Computed values

HSE06 hybrid DFT run on rhombohedral In₄BAs₃Sb₂ in R3m finished: D(E) averaged from about 0.2 eV below to about 0.2 eV above EF = 0.064 states/eV per atom
DFT-LDA run on AuCu2Zn in Pmmm (remark: doubtful: the average over energy may be far from the value at the Fermi level itself, and can even change the other way) finished: D(E) averaged from about 0.2 eV below to about 0.2 eV above EF = 0.292 states/eV per atom
HSE06 hybrid DFT run on orthorhombic Sn₂Pb₃Si₃ in Cmm2 finished: D(E) averaged from about 0.2 eV below to about 0.2 eV above EF = 0.084 states/eV per atom
DFT (PBEsol) run on Li2BaSbP in I4mm, on the lattice of Li2BaAsP finished: D(E) averaged from about 0.2 eV below to about 0.2 eV above EF = 0.113 states/eV per atom
optB86b-vdW run on cubic NbCoNiAl in F4̄3m, under 3 GPa pressure finished: D(E) averaged from about 0.2 eV below to about 0.2 eV above EF = 1.012 states/eV per atom, mean Fermi velocity ⟨vF⟩ = 2.091 10⁵ m/s, electron spin polarization in an energy window around EF = -20.68 %, largest local spin magnetic moment μ_spin = 0.466 μ_B
HSE06 hybrid DFT run on Lu2AsTe in R-3m finished: D(E) averaged from about 0.2 eV below to about 0.2 eV above EF = 0.305 states/eV per atom, mean Fermi velocity ⟨vF⟩ = 7.363 10⁵ m/s
BLYP run on hexagonal LaIrPt in P6̄m2 finished: D(E) averaged from about 0.2 eV below to about 0.2 eV above EF = 0.391 states/eV per atom, mean Fermi velocity ⟨vF⟩ = 1.917 10⁵ m/s
MN15-L run on tetragonal LaIrAs in I4₁md, -2% equibiaxial strain in (100) finished: D(E) averaged from about 0.2 eV below to about 0.2 eV above EF = 0.565 states/eV per atom
DFT (PBEsol) run on TaNi6Sn in P4/mmm, +2% biaxial strain in the (110) plane, other dimensions held finished: D(E) averaged from about 0.2 eV below to about 0.2 eV above EF = 0.610 states/eV per atom, strain energy per atom = 14.29 meV atom⁻¹, average in-plane stress (tensile positive) = 8.839 GPa
r²SCAN+SOC run on orthorhombic BaLi₂AlS₄ in I222, with the lattice vectors of BaAg₂AlS₄ finished: D(E) averaged from about 0.2 eV below to about 0.2 eV above EF = 0.980 states/eV per atom
rSCAN run on tetragonal LaNiZnGe₂ in I4̄m2 finished: D(E) averaged from about 0.2 eV below to about 0.2 eV above EF = 0.284 states/eV per atom
AM05 run on rhombohedral Co₂NiGe₂ in R3m, under 8 GPa pressure finished: D(E) averaged from about 0.2 eV below to about 0.2 eV above EF = 0.485 states/eV per atom